Formula, Symmetry, Case, Theory, Remark, Result
alpha-quartz SiO2, P3221, "As on Si's site next to a vacancy of Si, charge 0, spin 1/2, about C1 symmetry, nucleus: Si with 4 O at 1.60 to 1.62 Å, 3.6 Å from the atom with the most spin", DFT-HSE06, the isotropic part lacks core polarization, ²⁹Si HFC A_xx (principal value of smallest magnitude) 0.11 MHz; intermediate-magnitude principal value of the ²⁹Si hyperfine tensor 0.15 MHz; largest-magnitude principal value of the ²⁹Si hyperfine tensor -0.75 MHz
bare W(110), -, "reaction Hf(OtBu)4 → C16H35HfO4* + H* (by C-H scission; Hf(OtBu)4 = tetrakis(tert-butoxo)hafnium) at a full inhibitor layer of bis(dimethylamino)dimethylsilane (bound by SiMe2(NMe2)2 → SiC4H12N* + C2H6N*; 1.3 per nm²), less one molecule per cell,, 1.48 nm² cell, gas at 10 Pa", transition-state theory on rev-vdW-DF2//r²SCAN+rVV10, not checked against measurements; crowded by its periodic images; with estimated vibrations, Arrhenius activation energy of the reaction from the adsorbed state at 250 °C 0.67 eV; log10[k(250 °C)/s⁻¹] for the adsorbed precursor state reacting 6.6
CH3CH2C(O)CHCCHCHCH* → CH3CHC(O)CHCCHCHCH* + H* on Ru(0001), -, -, r²SCAN+rVV10//rev-vdW-DF2, the same calculation in rev-vdW-DF2 missed its lab check, "intrinsic activation energy of the surface step, from the adsorbed reactant 0.16 eV"
non-crystalline Ga2O3, -, "O atom (neighbours Ga at 1.88 Å (which has 3 O), Ga at 1.93 Å (5 O), Ga at 1.98 Å (5 O), Ga at 2.27 Å (5 O); 2.89 Å from the defect) at interstitial H (charge -1; as H on metal; nearest metals Ga at 1.5 Å, Ga at 2.9 Å, Ga at 2.9 Å, Ga at 3.0 Å and Ga at 3.0 Å)", HSE06 ΔSCF on r²SCAN geometries, "not checked against measurements; a learned potential made the glass; usually not the lowest form at this charge; includes a lasting rearrangement of the glass; without the cell's charged background, about 0.2 eV higher per unit of positive charge", "E_B(O 1s) − ⟨E_B(O 1s, defect-free film)⟩ 0.60 eV"
O vacancy near the interface of Hf0.5Zr0.5O2/SiO2 on Si(001), -, "0.9 Å into the amorphous Hf0.5Zr0.5O2 from interface 3, the second interface of SiO2 with Hf0.5Zr0.5O2, at a site bonded to 1 Si + 2 Zr", DFT-HSE06, one site in one model, "M_tot (spin) for charge state 0 0.00 μB; shortest Si–Zr separation across the vacancy, charge state 0 3.09 Å"
orthorhombic Pca2₁ HfO2, -, "(111) film at 0% in-plane biaxial strain, single-domain switching via the tetragonal structure", DFT-PBEsol, not checked against measurements, polarisation switching barrier 80.4 meV per formula unit; P_s along c (ΔP/2) 54.4 μC cm⁻²
hexagonal GaN, -, "nearest-neighbor O_N–F_i pair, charge +1, spin 1/2, about C1 symmetry, nucleus: Ga with 4 N at 1.94 to 1.95 Å, 1.95 Å from the atom with the most spin", DFT-HSE06, this charge is never the stable one; the isotropic part lacks core polarization, ⁶⁹Ga A-tensor eigenvalue of least magnitude -74.1 MHz; gallium-69 hyperfine parameter along the principal axis of second-strongest coupling -75.6 MHz; largest-magnitude principal value of the ⁶⁹Ga hyperfine tensor -80.5 MHz
amorphous In-Ga-Zn-O (In:Ga:Zn = 1:1:2), -, "O atom (neighbours Ga at 1.91 Å (which has 5 O), Zn at 2.08 Å (4 O), Zn at 2.09 Å (4 O), In at 2.21 Å (6 O); 2.25 Å from the defect) at an O vacancy (charge +2; the missing O was bonded to 1 In, 1 Ga and 2 Zn; nearest metals Zn at 1.7 Å, In at 2.3 Å, Ga at 2.5 Å, Zn at 3.1 Å and Zn at 3.3 Å)", DFT-r2SCAN, such values missed their lab check; a learned potential made the glass; includes a lasting rearrangement of the glass, oxygen-17 quadrupolar coupling C_Q -1.76 MHz; quadrupolar asymmetry 0.52
amorphous In-Ga-Zn-O (In:Ga:Zn = 2:1:2), -, "Zn atom (bonded to 4 O; 3.83 Å from the defect) at an O vacancy (charge +2; the missing O was bonded to 3 In; nearest metals In at 2.5 Å, In at 2.5 Å, In at 2.5 Å, In at 3.3 Å and Zn at 3.4 Å)", LAK on r²SCAN geometries, such values missed their lab check; a learned potential made the glass; includes a lasting rearrangement of the glass, zinc-67 quadrupolar coupling C_Q -24.6 MHz
4H-SiC, -, "nearest-neighbor O_C–H_i pair, 4H polytype, charge 0, spin 1/2, on the quasi-cubic site of C, about C1 symmetry, nucleus: C with 4 Si at 1.88 to 1.89 Å, 4.66 Å from the atom with the most spin", PBEsol on HSE06 geometries, "this charge is never the stable one; rough, as it's sensitive to the k-mesh", isotropic ¹³C hyperfine coupling constant 17.6 MHz; b(¹³C) (where A∥ = a + 2b) 1.20 MHz
amorphous Al2O3 with 7.2 OH/nm², -, "bis(tert-butylimido)bis(dimethylamido)molybdenum adsorbed on a full inhibitor layer of aniline (bound by aniline + OH* → C6H6N* + H2O; 4.5 per nm²), 1.11 nm² surface unit cell, gas-phase pressure of 10 Pa", transition-state theory on r²SCAN+rVV10, not checked against measurements; crowded by its periodic images; one patch of a glass that a learned potential made; the slab has a lower form; with estimated vibrations, "lg θ_eq for molecular adsorption at 250 °C, with no reactions considered -8.9"
InGaZnO4, P2/m, "Cr on Ga's site, Ga and Zn ordered in rows, charge +2, spin 1/2, about Cs symmetry, nucleus: O with 1 Cr at 1.80 Å and 3 In at 2.26 to 2.40 Å, 1.8 Å from the atom with the most spin", r²SCAN on HSE06 geometries, in a test radical the isotropic part was over 25% off the all-electron value, ¹⁷O hyperfine coupling (A_xx + A_yy + A_zz)/3 -2.52 MHz; ¹⁷O axial hyperfine parameter b with A∥ = a + 2b -7.81 MHz
amorphous Si3N4 surface with 4.3 NH2 nm⁻² and 4.3 NH nm⁻², -, "reaction [C6H4N3]* + HfCp(NMe2)3 → NMe2* + [C6H4N3]Hf(C5H5)(NMe2)2 (HfCp(NMe2)3 = (cyclopentadienyl)tris(dimethylamido)hafnium) at a full inhibitor layer of benzotriazole (bound by benzotriazole + NH2* → C6H4N3* + NH3; 3.4 per nm²), 1.16 nm² surface unit cell, gas-phase pressure of 10 Pa", transition-state theory on rev-vdW-DF2//r²SCAN+rVV10, "not checked against measurements; from a constrained structure, not a true saddle; its edge-sharing tetrahedra may be unusually reactive; one patch of a glass that a learned potential made; the final products' energy is unknown; the slab has a lower form; with estimated vibrations", "log10 of net reaction events per site per second at 150 °C, disregarding competing reactions -58.0; log10 of net reaction events per site per second at 250 °C, disregarding competing reactions -47.7; log10 of net reaction events per site per second at 350 °C, disregarding competing reactions -40.7"
1L MoS2 covered by amorphous Al2O3, -, mean line of the regular O atoms inside the amorphous Al2O3 in a stack, PBEsol on HSE06+D3(BJ) geometries, one small model of the interface, std. dev. over atoms of the initial-state O 1s BE shift 0.46 eV
clean NiAl(110), -, "MoCl5 adsorbed, surface cell area 0.92 nm²", RPBE//r²SCAN+rVV10, not checked against measurements, "molecular E_ads, negative for exothermic adsorption -1.60 eV"
the reaction chain-C6* → CCCC* + C2* on Al-terminated RuAl(100), -, chain-C6: a chain of bare carbon atoms, r²SCAN+rVV10//rev-vdW-DF2, the same calculation in rev-vdW-DF2 missed its lab check, "intrinsic activation energy of the surface step, from the adsorbed reactant 1.30 eV"
reaction of H3PO4 with Ga(OH)2(H2O)–AsH2 (model compound for GaAs) that cleaves the Ga–As linkage in aqueous solution, -, "with 3 extra explicit water molecules and 1 M etchant, route where the new group first attaches to the metal", ωB97M-V/C-PCM//B3LYP-D4, "this method missed its lab check; the metal has fewer neighbors than in many solids, so may react far more easily than its film; the metal may hold too few waters; ωB97M-V's barriers on metals are below measured ones", largest free energy barrier at 25 °C measured from the reactants or any preceding minimum 81.9 kJ mol⁻¹; base-10 logarithm of the per-bond Eyring rate in s⁻¹ at 25 °C and an etchant concentration of 1 mol L⁻¹ -1.6
the gas-phase ion-pair formation e⁻ + SeHPh → SeH⁻ + Ph⁺ + e⁻, -, -, ωB97M-V//ωB97X-D3(BJ), not checked against measurements, thermochemical threshold at 0 K 9.14 eV
In-Ga-O in the amorphous phase (In:Ga at. ratio 1:1), -, "In atom (bonded to 6 O; 3.54 Å from the defect) at an O vacancy holding one H (charge -1; as H on metal; the missing O was bonded to 3 In and 1 Ga; nearest metals In at 2.0 Å, Ga at 2.1 Å, In at 2.2 Å, In at 2.4 Å and Ga at 3.2 Å)", DFT-r2SCAN, "such values missed their lab check, which had only other elements; a learned potential made the glass; it may ionize in a larger cell; metals trap two of the electrons, and in HSE06 such forms are almost never as stable as charge +1", ¹¹⁵In NQCC (C_Q) 174 MHz; quadrupolar asymmetry 0.78
Au3Cd, "Pm-3m, no. 221", -, r²SCAN + Boltzmann transport, this method missed its lab check, phonon-limited electrical resistivity at 295 K 6.22 μΩ-cm; phonon-limited electrical resistivity at 373 K 7.88 μΩ-cm; phonon-limited electrical resistivity at 673 K 14.4 μΩ-cm
P42/nmc tetragonal ZrO2 containing 12.5% silicon on the metal sites, -, "stress-free, Zr28Si4O64 SQS supercell, one configuration", DFT-r2SCAN, "not checked against measurements; the tetragonal cell is distorted, and is tetragonal only on average", minimum pseudocubic lattice parameter 5.049 Å; intermediate pseudocubic lattice parameter 5.059 Å; longest cell edge in the pseudocubic setting 5.268 Å
ZrSi, "Cmcm, no. 63", Si excess of 0.2 at.%, r²SCAN + dilute-defect thermodynamics, this method missed its lab check on diffusion in compounds, "c-axis effective activation energy for diffusion mediated by Si vacancies at 300 °C, E_f + E_m 4.71 eV; effective activation energy for diffusion along c via the Zr antisite-vacancy pair at 300 °C (formation + migration) 13.29 eV; effective E_a of diffusion by the divacancy mechanism at 300 °C, c direction, sum of formation and migration energies 5.95 eV; effective activation energy of Si interstitial diffusion along the c axis at 300 °C (formation + migration) 4.94 eV"
amorphous In-Ga-Zn-O (In:Ga:Zn = 2:1:3), -, "Zn atom (neighbours O at 1.93, 1.94, 2.11 and 2.17 Å; H at 2.05 Å; nearest metal Zn at 2.87 Å; 2.05 Å from the defect) at interstitial H (charge 0; as H on metal; nearest metals Zn at 1.7 Å, Zn at 1.8 Å, Zn at 2.1 Å, Zn at 3.5 Å and Ga at 3.5 Å)", LAK on r²SCAN geometries, a learned potential made the glass; the structure isn't a minimum in HSE06; this form is never the stable one in HSE06, local s spin magnetization inside the PAW sphere -0.002 electrons; p-orbital spin population in the atom's PAW sphere 0.001 electrons; d spin density integrated over the atom's PAW sphere 0.019 electrons
Si-doped polar orthorhombic (Pca2_1) HfO2 with Si on 6.25% of the cation sites and uncompensated vacancies on 3.12% of the O sites, -, "stress-free, Hf30Si2O62 SQS supercell, one configuration", DFT-HSE06, not checked against measurements, calculated band-gap energy (counting any defect levels) 2.35 eV